Computed values

At the DFT-r2SCAN level, Ba3Au2Sn3 in Cmcm shows a formation enthalpy of -0.77 eV atom⁻¹.
According to DFT-r2SCAN, TmTa2Fe9 in R-3m has a formation enthalpy of -0.07 eV atom⁻¹.
According to r2SCAN+rVV10, AgGaSnS4 in I-4 has a formation enthalpy of -0.53 eV atom⁻¹.
According to r2SCAN+rVV10, Ca3SbN in P63/mmc has a formation enthalpy of -1.31 eV atom⁻¹.